crystal, space group, system, theory, remark, result
Mg2PbF6, P-31m, -, PBEsol, -, electron effective mass m* 0.68 m0
CoC4N2H4Cl2, -, "Si_C in a sheet, 1 out of 8", PBEsol, doubtful: the cell isn't fully relaxed, VBM depth below vacuum 4.41 eV